Computed values

H_i near the a-SiO2/a-InGaZnO4 interface, 4.0 Å deep in the amorphous InGaZnO4 measured from interface #2, number of bonds: 1 to O for charge +1 e, 1 to Ga for charge -1 e by HSE06 (remark: one site in one model; one charge is only metastable; its depth differs with its charge; this method missed its lab check) → +1/0 trap level above the valence band edge of amorphous InGaZnO4 5.87 eV, E_C − E_t (+1/0, a-InGaZnO4) -3.24 eV, +1/0 trap level above the valence band edge of amorphous SiO2 7.04 eV, E_C − E_t (+1/0, a-SiO2) 0.43 eV, +1/-1 trap level above the valence band edge of amorphous InGaZnO4 3.72 eV, E_C − E_t (+1/-1, a-InGaZnO4) -1.10 eV
transition state in the aqueous oxidation of the Si-Si bond of Si(OH)3-SiH3 (a cluster model of silicon) by Cl2, 3 further explicit waters, etchant at 1 mol/L, one-step oxidation; at this point: 2 Si-Cl bonds form, Si-Si breaks and Cl-Cl breaks by B3LYP-D4/C-PCM → Si-Si bond distance (bond to the leaving group) 2.538 Å, magnitude of the imaginary vibrational frequency 215 1/cm, incipient Si–Cl bond length 2.978 Å, angle θ between the incipient bond and the bond to the leaving group (LG) 58 degrees
surface-bound CO on the (111) facet of nickel, A = 0.85 nm² by optB88-vdW//rev-vdW-DF2 (remark: not checked against measurements; lies above a mixture of thinner and denser layers in rev-vdW-DF2) → adsorption energy per adsorbate averaged over the adlayer, 10.6 per square nanometre, negative if bound -1.77 eV
gas-phase reaction Fe(acac)3 + H2O → Fe(OH)(acac)2 + Hacac, acac: acetylacetonato by r2SCAN-D4//PBE0-D3(BJ) (remark: not checked against measurements; a ground state's spin is unsure) → enthalpy of reaction at 298 K 54.2 kJ/mol
regular C-C bond with added 2 H near the interface of SiO2 on the polar faces of 4H-SiC (model 4), 1.1 Å from the SiO2/4H-SiC(0001) Si-face interface (interface 1), on the 4H-SiC side by HISS (remark: one site in one model; one charge is only metastable; the passivant doesn't stay bonded at the defect; the defect moves or rebonds away from this site; the same calculation in HSE06 missed its lab check) → E_t − E_v (+4/+2), 4H-SiC -0.73 eV, E_t − E_v (+3/+2), 4H-SiC -1.87 eV
heavily hafnium-doped ZnO (P63mc, 2.78% of the zinc replaced, 1.2×10²¹ dopant atoms/cm³), periodic charge-neutral doping, pristine r2SCAN lattice constants, SOC not included by HSE06 on r2SCAN geometries (remark: this method missed its lab check) → free-carrier optical mass for light polarised along c (rigid-band host, equal electron concentration) 0.520 m0, m*_opt ⊥ c (undoped host, rigid bands, same n) 0.540 m0
gas-phase reaction SiH3OH → SiHOH + H2 by transition-state theory on r2SCAN-D4//PBE0-D3(BJ) with Lindemann falloff (remark: the same calculation in ωB97M-V missed its lab check on main-group rates) → log10 of the rate coefficient in s⁻¹ at 300 °C with N2 as bath gas at 100 Pa -9.7
wurtzite GaN (space group P63mc), Sb atom occupying a Ga lattice site, charge +1, spin 1/2, about C3v symmetry, nucleus: Ga with 4 N at 1.92 to 1.97 Å, 3.88 Å from the atom with the most spin, mean of 6 alike by DD-PBE0 on HSE06 geometries → ⁶⁹Ga quadrupolar coupling constant C_Q 13.0 MHz, local spin population from Voronoi analysis 0.003 electrons